DFT results

crystal, symmetry, system, functional, remark, result, expt.
BaCaRe2O6, Pmc21, -, DFT-HSE06, -, net magnetization 0.00 μB per atom, -
EuNb2V2, I4/mmm, -, DFT-r2SCAN, -, average volume per atom 18.9 A^3/atom, -
Y2CuMnO5, Pmn21, start: r²SCAN, spin-polarised G0W0 from r²SCAN (with r²SCAN+U's spin-orbit coupling added), -, fundamental gap from one-shot GW on top of r2SCAN with SOC included 1.88 eV; splitting between majority- and minority-spin CBMs in r²SCAN-based G0W0 with spin-orbit interaction 0.00 eV; r2SCAN+G0W0+SOC separation between the conduction band edge and the lowest unoccupied d state 0.00 eV, -
GaAl2MoTe6, P-42m, -, r²SCAN+rVV10, -, E_f -0.29 eV/atom, -
CdIn2GeAs4, I-4, start: HSE06, G0W0 from HSE06 with spin-orbit coupling, -, "G₀W₀ margin of the topological class 0.25 eV; E_inv (G0W0, negative for inverted bands) 0.25 eV", -
KAlBi, P4/nmm, -, DFT-r2SCAN, -, calculated density 4.39 g/cm³; energy relative to competing phases 154 meV/atom; E_coh 2.45 eV/atom; electronic density of states at the Fermi level N(E_F) 0.25 per eV per atom, -
SrInRhO4, P63mc, -, DFT-r2SCAN, -, E_f -1.61 eV/atom, -
CuO (copper(II) oxide), C2/c, -, r²SCANh, -, calculated minimum vertical gap between the valence and conduction bands 2.45 eV; calculated density 6.68 g/cm³; energy relative to competing phases 46 meV/atom, "CuO (tenorite, C2/c): density 6.5 g/cm³ (mineral specific gravity)"
Ge3MoN4, R3m, -, DFT-r2SCAN, -, average volume per atom 12.6 A^3/atom, -
AlNbN2, P63/mmc, -, DFT-r2SCAN, -, modulus of elasticity in shear 239 GPa; modulus of elasticity 570 GPa, -
NaZnBi6, R-3, -, DFT-r2SCAN, -, E_f 0.02 eV/atom, -
BaSe2S, Cmm2, -, r²SCAN+rVV10, -, E_f -1.28 eV/atom, -
Mo3Mn, Fm-3m, -, DFT-r2SCAN, -, average volume per atom 15.0 A^3/atom, -
AgAlO2 (silver aluminum oxide), I-42d, -, DFT-r2SCAN, -, modulus of elasticity in shear 28 GPa; modulus of elasticity 79 GPa, -
PdHf2O5, P-1, -, DFT-r2SCAN, -, average volume per atom 11.9 A^3/atom, -
TaNb2Se5, P21/c, -, r²SCAN+rVV10, -, calculated density 7.42 g/cm³; energy relative to competing phases -2 meV/atom; E_coh 5.43 eV/atom; electronic density of states at the Fermi level N(E_F) 0.39 per eV per atom, -
Ni2Au, P2/c, -, DFT-r2SCAN, the magnetic order is undecided, largest site-resolved magnetic moment 0.85 Bohr magnetons; J_s 0.44 T; absolute spin polarisation at the Fermi level 62 %; FM stabilisation energy against the most favourable competing order 0.0 meV per magnetic atom, -
KAl23O34, Cm, -, DFT-HSE06, -, calculated density 3.24 g/cm³; energy relative to competing phases 56 meV/atom, -
CdFe2Te4, I-4, -, r²SCAN+rVV10, -, calculated density 5.65 g/cm³; energy relative to competing phases 110 meV/atom; E_coh 3.14 eV/atom, -
La5Sb4P, R-3m, -, r²SCAN+rVV10, -, calculated energy gap 0.00 eV, -
LiCrSi2O6 pyroxene, C2/c, -, r²SCAN+U+rVV10, -, net magnetization 0.00 μB per atom, -
Cu18Zn2O15, C2, -, r²SCAN+rVV10, -, calculated density 6.07 g/cm³; energy relative to competing phases 58 meV/atom; E_coh 4.17 eV/atom; electronic density of states at the Fermi level N(E_F) 0.00 per eV per atom, -
chalcopyrite LiInTe2, I-42d, -, DFT-HSE06, -, average volume per atom 33.1 A^3/atom, -
CoHfSnO6, P-1, -, r²SCAN+U+rVV10, -, largest site-resolved magnetic moment 1.04 Bohr magnetons; J_s 0.00 T; FM stabilisation energy against the most favourable competing order -13 meV per magnetic atom, -
MgGaAt5, P-1, -, r²SCAN+rVV10, -, E_f -0.58 eV/atom, -
LaTiN2, P4/nmm, "double counting: following, bands: pbesol, kelvin: 600", "PBEsol+DMFT at 600 K, paramagnetic", -, "DMFT gap in the paramagnetic phase 0.0 eV; DMFT mass enhancement 1/Z 1.05; coefficient of the T-linear electronic heat capacity per formula unit in DMFT 2.7 mJ/(mol K²); largest long-time local moment (z component, paramagnetic DMFT) 0.08 Bohr magnetons; largest instantaneous local magnetic moment along one axis from DMFT 1.35 Bohr magnetons", -
SrMgPF, P4/nmm, -, r²SCAN+rVV10, -, calculated density 3.44 g/cm³; energy relative to competing phases 18 meV/atom; E_coh 4.36 eV/atom, -
AuRuF7, P-1, -, r²SCAN+rVV10, -, largest site-resolved magnetic moment 1.07 Bohr magnetons; J_s 0.00 T; FM stabilisation energy against the most favourable competing order -8 meV per magnetic atom, -
MnZrSe3, P21/m, -, r²SCAN+rVV10, -, average volume per atom 22.8 A^3/atom, -
CsCuTe4, P213, -, r²SCAN+rVV10, -, average volume per atom 41.6 A^3/atom, -
Ru2AgP3, Cmc21, -, r²SCAN+rVV10, -, average volume per atom 14.8 A^3/atom, -
Pb2S, Pmma, -, r²SCAN+rVV10, -, calculated density 8.88 g/cm³; energy relative to competing phases 23 meV/atom; E_coh 3.52 eV/atom; electronic density of states at the Fermi level N(E_F) 0.21 per eV per atom, -